Formula & Symmetry & System & Functional & Remark & Result \\
\hline
Zn at the Σ3 (111)[1-10] symmetric tilt grain boundary (coherent twin) in fcc Ir & - & substituting for Ir, 3.12 solute atoms per nm² & PBEsol + SOC + Landauer transport & the same calculation in r2SCAN missed its lab check on pure metals' clean boundaries; may not be converged & specific resistance added to the clean boundary's 0.254 fΩ m²; specific resistance 0.392 fΩ m²; mean electron reflection probability 41.5 %; Landauer conductance per area 1.060 ×10¹⁵ S/m² \\
LaCl3(10-10) & - & reaction LaH* + Cl* + H2(g) → LaH2* + HCl(g) at a top La atom (originally bonded to 8 Cl), 1.96 nm² cell & rev-vdW-DF2//r2SCAN+rVV10 & not checked against measurements & reaction energy of the ligand's uptake 2.21 eV \\
Si (silicon) & - & S-vacancy complex (S_Si–v_Si), in its lowest form at each charge & DD-r2SCAN & - & relaxation volume (charge -1, Fermi level at the valence band top) -18.1 Å³; relaxation volume (charge -1, Fermi level at the conduction band bottom) -15.4 Å³; slope of the formation energy with tensile biaxial strain in the (001) plane (charge -1, Fermi level at the valence band top, minimum over orientations) 113 meV/%; slope of the formation energy with tensile biaxial strain in the (001) plane (charge -1, Fermi level at the valence band top, maximum over orientations) 198 meV/%; slope of the formation energy with tensile strain under uniaxial stress along [110] (charge -1, Fermi level at the valence band top, minimum over orientations) 18 meV/%; slope of the formation energy with tensile strain under uniaxial stress along [110] (charge -1, Fermi level at the valence band top, maximum over orientations) 167 meV/% \\
α-quartz SiO2 & P3221 & Al on Si's site next to B on Si's site, in its lowest form at each charge & HSE06 & the pair may not be bound; not checked against measurements & change in formation energy at a hydrostatic volume change of -1.5% (charge -2, Fermi level at the valence band top) -12 meV; change in formation energy at a hydrostatic volume change of +1.5% (charge -2, Fermi level at the valence band top) 5 meV; change in formation energy at -2% biaxial strain in the (001) plane (charge -2, Fermi level at the valence band top) -6 meV; change in formation energy at +2% biaxial strain in the (001) plane (charge -2, Fermi level at the valence band top) -34 meV; change in formation energy at -1% strain under uniaxial stress along [100] in the most favourable orientation (charge -2, Fermi level at the valence band top) -23 meV; change in formation energy at +1% strain under uniaxial stress along [100] in the most favourable orientation (charge -2, Fermi level at the valence band top) -49 meV \\
reaction Mo((CH3)3CN)2* → Mo((CH3)3CN)* + (CH3)3CN* on Mo/Si-terminated tetragonal MoSi2(110) & - & - & r2SCAN+rVV10//rev-vdW-DF2 & the same calculation in rev-vdW-DF2 missed its lab check & activation barrier from the adsorbed reactant 1.41 eV \\
reaction MoH2Cp2* → MoH2(Cp)* + (Cp)* on Mo(111) & - & - & RPBE//rev-vdW-DF2 & an adsorbate's ring lies on the surface, and has nearly left its metal; the barrier may be far too high, as the path may not begin at the reactant's lowest pose; it probably has a faster way to split; no saddle, as the path falls straight to the products & energy of the proposed path's top above the adsorbed reactant 1.11 eV \\
reaction H2* → 2 H* on Ru(10-15) precovered with 3.0 tmm per nm² & - & 1.35 nm² cell, tmm: trimethylenemethane & RPBE//rev-vdW-DF2 & not checked against measurements; the search may have missed a lower arrangement of the layer & reaction energy (each species adsorbed separately) -0.59 eV \\
GaN (gallium nitride) & - & Li-O pair (Li_Ga–O_N), net spin 1 μB at charge 0 and 0 μB at charge -1 & HSE06 & - & mass-weighted displacement ΔQ between the charge states (0/-1) 1.86 amu^½ Å; largest displacement of an atom between the charge states (0/-1) 0.26 Å \\
AlSb & F-43m & Zn on Al's site at the Al core of the 30° Shockley partial, Burgers vector 1/6⟨112⟩, line along ⟨110⟩, glide plane (111), core structure: glide set, with its core atoms paired along the line, one defect per 17.5 Å of line & HSE06 on r2SCAN geometries & the same calculation in r2SCAN missed its lab check in Si; only the best place tried, as it's hardly bound or is repelled; includes the potential of a charged line, which depends on the cell & binding energy to the dislocation (positive if they attract, charge -1) -0.02 eV \\
a shorted capacitor of polar (Pca21) ZrO2 (001) between W(110) electrodes & - & 8 cation planes thick, bcc W strained to fit the film, abrupt single-domain model, polarization counted from cubic fluorite, with 1/2 O added and 1/2 H added for each outermost cation at its top interface, polarized toward the top interface, planes counted from the interface that the polarization points away from & r2SCAN+rVV10 & not checked against measurements & out-of-plane polar cation-anion offset in cation plane 8 0.25 Å \\
non-crystalline Ga-Zn oxide of metal composition Ga:Zn = 1:5 & - & O atom (neighbours Zn at 1.90 Å (which has 4 O), Zn at 1.96 Å (3 O), Zn at 2.01 Å (4 O); 1.62 Å from the defect) at an O vacancy holding one H (charge 0; as H on metal; the missing O was bonded to 2 Ga and 1 Zn; nearest metals Ga at 1.9 Å, Ga at 2.1 Å, Zn at 2.5 Å, Zn at 2.8 Å and Zn at 2.8 Å) & LAK on r2SCAN geometries & a learned potential made the glass; it may ionize in a larger cell; this form is never the stable one in HSE06 & net s spin on the atom (in its PAW sphere) 0.005 electrons; net p spin on the atom (in its PAW sphere) 0.077 electrons \\
monoclinic hafnium oxide & - & Ti-H pair (Ti_Hf–Hᵢ), net spin 1 μB at charge 0 and 0 μB at charge -1, in a metastable form at charge 0 & r2SCAN & one charge is never the lowest (negative U) & mass-weighted displacement ΔQ between the charge states (0/-1) 5.01 amu^½ Å; largest displacement of an atom between the charge states (0/-1) 1.05 Å \\
ferroelectric lithium niobate & - & substitutional W impurity at the Nb site (W_Nb) & HSE06 & spin-orbit coupling matters here, and is left out; a less sure level; less sure for a partly filled d or f shell; a charge may not be stable; the host's gap is unsure & transition level below conduction band (+1/0) 0.79 eV; transition level below conduction band (0/-1) 0.62 eV \\
rutile SnO2 & P42/mnm & Al on Sn's site, neutral, 1 unpaired electron, 1e20 defects/cm³, averaged over directions & HSE06 (partly with r2SCAN force constants) + T-matrix and Boltzmann transport & the same calculation in r2SCAN missed its lab check; leaves out scattering by the defect's spin or reorientation & lattice thermal conductivity at 300 K (free paths limited by boundaries to 20 nm) 10.1 W/(m K); lattice thermal conductivity at 300 K (free paths limited by boundaries to 100 nm) 17.2 W/(m K); lattice thermal conductivity at 300 K (free paths limited by boundaries to 1000 nm) 25.7 W/(m K) \\
HfZrO₄ (HZO) & P2₁, no. 4 & substitutional Sc impurity at the Hf site (Sc_Hf), an ordered alloy & DD-RSH-CAM & less sure for a partly filled d or f shell; this method missed its lab check & transition level above valence band (+1/-1) 1.75 eV; transition level below conduction band (+1/-1) 4.97 eV \\
β-Ga2O3 & C2/m & Be on Ga's site next to Zn on Ga's site, in its lowest form at each charge & r2SCAN & the supercell may bias an open shell's anisotropy; not checked against measurements & lowest principal value of the elastic dipole (positive if it expands the crystal) (charge -1, Fermi level at the valence band top) -5.7 eV; middle principal value of the elastic dipole (positive if it expands the crystal) (charge -1, Fermi level at the valence band top) -5.3 eV; highest principal value of the elastic dipole (positive if it expands the crystal) (charge -1, Fermi level at the valence band top) -2.2 eV \\
bare W(110) & - & one impact of a neutral 25 eV Kr atom, incident along the normal, on a line that passes 0.87 Å from W at the top and 0.84 Å from W 2.1 Å below the top, slab at 0 K, at the moment of the greatest force on the projectile & RPBE on r2SCAN geometries & not checked against measurements; one trajectory, not a mean & potential energy (relative to the slab at rest and the projectile far away) 15.89 eV \\
amorphous Ga-Zn oxide (Ga:Zn = 1:2) & - & Zn atom (bonded to 4 O at 1.84 to 2.32 Å), defect-free, quenched sample 3 & HSE06 on r2SCAN geometries & such values missed their lab check; a learned potential made the glass; the sign means little, as η is near 1 & quadrupole coupling C_Q of ⁶⁷Zn -39.0 MHz \\
bare Ge(100), with buckled dimers (p(2×2)) & - & surface Ge atom (bonded to 3 Ge, and to Cl of the adsorbate; 0.6 Å below the adsorbate-free surface's top heavy atom; one of 2 alike) beside the adsorbed product of the step ZrCl4 → ZrCl3* + Cl*, coverage 0.78 per nm² & PBEsol ΔSCF on r2SCAN+rVV10 geometries & its lab check passed, but had no case like this; a 3p hole stands in for the 3d one; the product may have lower forms & core-level Ge 3d5/2 binding energy (from the vacuum level of the adsorbate-free surface, calibrated to one measured line) 34.18 eV; core-level Ge 3d5/2 binding-energy shift (relative to the substrate's own line) 0.36 eV \\
WN & Pm-3m & Pt on W's site & PBEsol on r2SCAN geometries & not checked against measurements & solution energy (against bulk Pt and bulk W) 3.16 eV \\
amorphous In-Ga oxide (In:Ga = 2:1) & - & H atom (neighbours Ga at 1.58 Å (which has 3 O), In at 2.28 Å (5 O); nearest O at 2.49 and 2.68 Å) at interstitial H (charge -1; as H on metal; nearest metals Ga at 1.6 Å, In at 2.3 Å, In at 2.9 Å, In at 3.5 Å and In at 3.6 Å) & r2SCAN & such values missed their lab check, which had only other elements; a learned potential made the glass; usually not the lowest form at this charge; includes a lasting rearrangement of the glass & quadrupole coupling C_Q of ²H 0.068 MHz; field-gradient asymmetry η 0.18 \\
O-O-bond-conserving cleavage of the Si-N bond of Si(NH₂)F₂-NHSiH₃ by anionic HO₂⁻ in water (cluster model of silicon nitride) & - & 3 further explicit waters, etchant at 1 mol/L, an alternative to the lowest path found, associative path & DLPNO-CCSD(T)/CBS//B3LYP-D4 plus ωB97M-V/SMD solvation & this method missed its lab check; ωB97M-V's Si-N barriers are far below those from measured etch rates & Gibbs energy barrier at 25 °C (largest rise from the reactants or any minimum reached first) 48.7 kJ/mol \\
O-deficient site (V_O) with 2 H added, close to the a-ZrO₂/a-SiO₂ interface & - & 0.3 Å into the amorphous ZrO2 from interface 1 & r2SCAN & one site in one model; the passivant doesn't stay bonded at the defect; this method missed its lab check & O-H bond length (charge state +4) 0.964 Å; harmonic O-H stretch wavenumber (charge state +4) 3785 cm-1; anharmonic O-H stretch wavenumber (charge state +4) 3619 cm-1; harmonic O-D stretch wavenumber (charge state +4) 2755 cm-1; anharmonic O-D stretch wavenumber (charge state +4) 2667 cm-1 \\
the reaction NO* → N* + O* on Al/Ru-terminated RuAl(110) & - & - & harmonic transition-state theory on RPBE//rev-vdW-DF2 & - & log10 of the forward rate constant in s⁻¹ (200 °C) 5.6; log10 of the forward rate constant in s⁻¹ (300 °C) 6.8; log10 of the forward rate constant in s⁻¹ (400 °C) 7.5; log10 of the backward rate constant in s⁻¹ (300 °C, per site at unit coverages) -6.4 \\
non-crystalline In-Ga oxide of metal composition In:Ga = 3:1 & - & O atom (bonded to 4 In; 3.80 Å from the defect) at interstitial H (charge -1; as a hydroxyl; nearest metals In at 2.6 Å, In at 2.6 Å, In at 2.7 Å, In at 2.7 Å and In at 3.1 Å) & r2SCAN & not checked against measurements; a learned potential made the glass; metals trap two of the electrons, and in HSE06 such forms are almost never as stable as charge +1; includes a lasting rearrangement of the glass; without the cell's charged background, about 0.2 eV higher per unit of positive charge; with the core hole its sign may differ & initial-state O 1s binding-energy shift (relative to its element's mean in the defect-free film) -0.21 eV; initial-state O 1s binding-energy shift (relative to the same atom without the defect) 0.23 eV \\
TiSi (titanium monosilicide) & Pnma, no. 62 & substitutional W impurity at the Si site (W_Si), rich limits set by the pure elements or spontaneous vacancies, ignoring other compounds & RPBE on r2SCAN geometries & not checked against measurements & solution energy (Ti-rich, W from bulk W) 1.62 eV; solution energy (Si-rich, W from bulk W) 3.10 eV \\
clean InAs(110) & - & reaction GeH4(g) → GeH3* + H* (dissociative adsorption; GeH3 goes to the In atom and H to the As atom) at two bonded surface atoms (bare In and bare As), 1.57 nm² cell & r2SCAN+rVV10 & this method missed its lab check on barriers & activation barrier (from the adsorbed state) 1.28 eV; transition-state energy (relative to the separated reactants) 0.94 eV; reverse barrier 1.09 eV; overall barrier (largest rise from any state to a later one) 1.28 eV \\
gaseous Ti(vinyl)(NMe2)3 & - & name: tris(dimethylamido)(vinyl)titanium & G0W0@ωB97X-D3(BJ)//ωB97X-D3(BJ) & not checked against measurements & binding energy of occupied level 7 (counted from the highest, with levels of like energy grouped) 13.0 eV; binding energy of occupied level 8 (counted from the highest, with levels of like energy grouped) 13.8 eV; binding energy of occupied level 9 (counted from the highest, with levels of like energy grouped) 14.5 eV; binding energy of occupied level 10 (counted from the highest, with levels of like energy grouped) 14.9 eV; binding energy of occupied level 11 (counted from the highest, with levels of like energy grouped) 15.2 eV; binding energy of occupied level 12 (counted from the highest, with levels of like energy grouped) 15.5 eV \\
Ge₄SeS₃ & P-1, no. 2 & substitutional Ba impurity at the Ge site (Ba_Ge), an ordered alloy, on the 2i site with 3 S neighbours at a mean 2.44 Å, with the pure elements as reservoirs & rev-vdW-DF2 with HSE06 band edges & not checked against measurements & formation energy with Fermi level in mid gap -3.33 eV; most stable charge with Fermi level in mid gap 0.00 e \\
RuSi (ruthenium monosilicide) & Pm-3m, no. 221 & in shear on (123) along [11-1], other stresses relaxed & RPBE & - & true shear stress (at 1.4% shear strain) 1.58 GPa; true shear stress (at 3.5% shear strain) 4.01 GPa; true shear stress (at 7% shear strain) 7.98 GPa; true shear stress (at 10.5% shear strain) 11.5 GPa \\
polar orthorhombic (Pca21) Hf0.5Zr0.5O2 with N on 3.12% of the anion sites and compensating vacancies on 1.56% of the O sites & - & (111) film at -2% biaxial strain, one quasi-random Hf16Zr16O61N2 cell, uniform polarization reversal with the polar and spacer layers swapping roles & PBEsol & the same calculation in r2SCAN+rVV10 missed its lab check; real films switch at far lower fields & intrinsic coercive field from the path's steepest slope (forward) 9.2 MV/cm; intrinsic coercive field from the path's steepest slope (backward) 6.1 MV/cm \\
Zn-decorated coherent Ir(111)/Ru(0001) interface & - & one solute atom per 0.77 nm², matched at 1:1 surface cells, rotated by 0°, Ru strained by 0.5% and 0.5% & RPBE & the same calculation in r2SCAN missed its lab check; an idealized interface, with no sites tried inside the Ru; the conductor would break within itself first & Rice-Wang change in the work of separation per solute atom (negative if embrittling) (solute on the Ir fracture surface) -0.64 eV \\